La2Rh2Ag (space group Immm) was studied in r²SCAN, where its mean interband ε″ (800–2500 nm) equals 26.
Within r²SCAN, Mg4NiPd3 (space group R-3m) is found to have a mean interband ε″ (800–2500 nm) of 14.
Within r²SCAN, La3Zn2Ge4 (space group C2/m) is found to have a mean interband ε″ (800–2500 nm) of 31.
Within r²SCAN, MgZrAs (space group P4/nmm) is found to have a mean interband ε″ (800–2500 nm) of 10.
Sc3RuGa2AlGe2 (space group Amm2) was studied in r²SCAN, where its mean interband ε″ (800–2500 nm) equals 20.
Within r²SCAN, Ca6AuGa5 (space group Cmmm) is found to have a mean interband ε″ (800–2500 nm) of 25.
1T-NbSe2 (space group P-3m1) was studied in r²SCAN+rVV10, where its mean interband ε″ (800–2500 nm) equals 15.
Ta3Fe2Ru (space group P4/mmm) was studied in r²SCAN, where its mean interband ε″ (800–2500 nm) equals 35.
Within r²SCAN, MgZrP (space group P4/nmm) is found to have a mean interband ε″ (800–2500 nm) of 3.2.
HfZrGe2Sb2 (space group P4mm) was studied in r²SCAN, where its mean interband ε″ (800–2500 nm) equals 15.
LaIrAuAl5 (space group Imm2) was studied in r²SCAN, where its mean interband ε″ (800–2500 nm) equals 31.
Sr2PdAuN (space group P4/mmm) was studied in r²SCAN, where its mean interband ε″ (800–2500 nm) equals 11.
Within r²SCAN, Zr5Pb3Se (space group P6_3/mcm) is found to have a mean interband ε″ (800–2500 nm) of 35.
Within r²SCAN, BaGaSi (space group P6_3/mmc) is found to have a mean interband ε″ (800–2500 nm) of 7.7.
Sc4MnRh5 (space group P4/mmm) was studied in r²SCAN, where its mean interband ε″ (800–2500 nm) equals 49.
Within r²SCAN, Zr3NbBi (space group C2/m) is found to have a mean interband ε″ (800–2500 nm) of 41.